Crystal	Symmetry	Case	Functional	Remark	Result	experiment
NiPd	R-3m	-	MACE-MPA-0 (machine-learned potential)	-	ΔHf 0.06 eV per atom	-
face-centered cubic Al	-	substitutional In dopant (InAl), 6.25% In substitution	PBEsol	-	density of states N(E) averaged over approximately EF ± 0.4 eV 0.399 states/eV per atom	-
Cu7InO4	C2/m	-	PBEsol	-	unit-cell edge length a 6.283 Å; cell length b 5.911 Å; lattice parameter c 9.131 Å	-
Mo3TiGe8	Pm	-	PBEsol	-	ΔHf -0.27 eV per atom	-
TiNiCl6	R3	-	PBE+D3(BJ)	-	largest on-site spin moment 1.416 μ_B	-
zinc-blende GaAs	F-43m	neutral Ga vacancy, 32-atom cell	RPBE	doubtful: the moment doesn't fit the electron count, so bands are partly filled on this k-mesh	total magnetic moment per cell 1.846 μ_B; largest on-site spin moment 0.202 μ_B	-
InAlGa2O6	R3	-	r2SCAN	-	electron effective mass m* 0.27 m_e	-
Ga2BaLi2	I4/mmm	(100) face, thickness t = 9.9 Å	WC	doubtful: it includes the strain energy of another functional's geometry	surface energy γ 0.69 J/m2	-
Al3Ga2NP4	Cm	(010) face, thickness t = 7.4 Å	PBE	-	electron affinity (EA) 4.15 eV	-
HgZn4Se4Te	Imm2	(100) surface, 8.4 Å film	PBE	-	electron affinity (EA) 4.27 eV	-
In3P2As	P-3m1	C incorporated on the P sublattice (CP), 1-in-8 replacement	LDA	-	density of states N(E) averaged over approximately EF ± 0.4 eV 0.471 states/eV per atom	-
SnZnIrRu	P4mm	(110) face, thickness t = 6.6 Å	PET-MAD-S 1.6 (machine-learned potential)	-	surface energy γ 1.52 J/m2	-
YLaH6O6	P-6	-	WC	doubtful: it includes the strain energy of another functional's geometry	ΔE_mix vs. P63/m LaH3O3 and P63/m YH3O3 11.62 meV atom⁻¹	-
AuFeSe2	R3m	-	PBE	-	V/N 24.2 A^3/atom	-
WMoO6	Amm2	sheet, 3 layers	LDA	doubtful	WF 8.27 eV	-
ZrS	Pmmn	Hf substituting for Zr, under +1% of biaxial strain in the (100) plane, 25% Hf	PW91	-	density of states N(E) averaged over approximately EF ± 0.4 eV 0.599 states/eV per atom	-
CaCO	I4mm	-	PBEsol	-	ΔHf -0.73 eV per atom	-
Zr2Hf3S5Te5	P3m1	-	PBE+D3(BJ)	-	unit-cell edge length a 3.737 Å; lattice parameter c 31.15 Å	-
cuprite (Cu2O)	-	(111) face, thickness t = 7.4 Å	PBE	-	calculated minimum direct energy gap 0.537 eV	bulk Cu2O (Pn-3m): band gap 2.17 eV (0 K, direct)
LaCu2InO4	C2/m	(010) surface, 5.5 Å film	LDA	-	electron affinity (EA) 3.43 eV	-
GeSiP2	Cm	(010) face, thickness t = 6.9 Å	BLYP	doubtful: it includes the strain energy of another functional's geometry	surface energy γ 0.00 J/m2	-
Zn6MoWN8	Pm	-	r2SCAN	-	calculated band-gap energy 2.53 eV	-
Sn2Cu3Co3	Pmm2	-	PBEsol	-	density of states N(E) averaged over approximately EF ± 0.4 eV 0.900 states/eV per atom; spin polarization near the Fermi level -40.71 %; largest on-site spin moment 1.007 μ_B	-
ZnMgO2	R3m	neutral interstitial Li atom (Li_{i}), biaxial ε∥ = +3% in (0001) ({111} in cubic indices), 28 atoms/cell	PBE	-	calculated maximum gap around the Fermi energy 1.580 eV; calculated HOMO-LUMO gap 0.000 eV	Mg0.5Zn0.5O (alloy): band gap 4.5 eV (film, metastable solid solution)
In2ScYN4	R-3m	neutral Y on the Sc site (YSc), calculated in a cell of 32 atoms	PBE	-	average outward displacement of the defect's nearest neighbors 0.065 Å; maximum displacement of a host atom from its unrelaxed position 0.065 Å	-
PtPdCo6Si8	R3	-	PBEsol	-	V/N 11.4 A^3/atom	-
NiPtGe2	Pmn21	(100) face, thickness t = 7.2 Å	PBEsol	-	surface energy γ 1.52 J/m2	-
LiGe2N3	Cmc21	(110) surface, 9.6 Å film	HSE06+D3(BJ)	-	ionization potential (IP) 6.48 eV	-
Ta3W2	Fmmm	neutral W vacancy (VW), 35-atom simulation cell, Ta-rich chemical potentials	r2SCAN	-	formation enthalpy 4.09 eV	-
Ga3AlSb4	Cm	(010) surface, 10.8 Å film	PBE	-	electron affinity (EA) 4.06 eV	-
Mo3Se4S2	-	sheet	PBE	doubtful: the cell and its end members may not have kept one structure	alloy formation energy referenced to the corresponding MoSe2 and MoS2 sheets -1.876 meV atom⁻¹	-
NiPdCs4Sb4	C2/m	(010) face, thickness t = 11.3 Å	PBE	doubtful: the cells may differ in a second way, such as a distortion that only some of them made, so their differences needn't come from the stated change	WF 2.65 eV	-